Formula  Symmetry  System  Method  Remark  Result
fluorinated α-Al2O3(0001) with 10.2 F/nm²  -  top Al atom (originally bonded to 3 F and 3 O) carrying 3 OCH3 (the surface has 3 F fewer), rebuilt surface structure, A_cell = 1.37 nm²  r²SCAN+rVV10  the starting site has a lower form; the surface has many rebuilt forms, and lower ones may exist  net Bader charge on the Al atom 2.60 e; total Bader charge on the ligands -2.55 e; outward shift of the Al atom -0.04 Å; length of the shortest bond between Al and a surface atom 1.92 Å; number of bonds still linking the Al atom to the surface 3
monoclinic HfO2  P21/c  Sn on Hf's site next to interstitial O, charge +1, C1 symmetry, atom: the defect's O, with 1 O and 2 Hf as neighbours  r2SCAN  -  maximum eigenvalue of the atom's 3×3 on-site Hessian block (all other atoms frozen) 25.2 eV/Å²; on-site force constant along the intermediate principal axis (all other atoms fixed) 14.9 eV/Å²; lowest eigenvalue of the single-atom Hessian (all other atoms frozen) 5.67 eV/Å²